Computed values

PET-MAD-S 1.6 (machine-learned potential) run on CaY2Ru in P4/mmm (remark: without LO-TO splitting) finished: maximum zone-center phonon frequency (no LO-TO splitting) = 185 cm-1
WC run on hafnium tantalum carbide (HfTa₃C₂) in P3̄m1, No. 164 finished: density of states N(E) averaged over approximately EF ± 0.4 eV = 0.526 states/eV per atom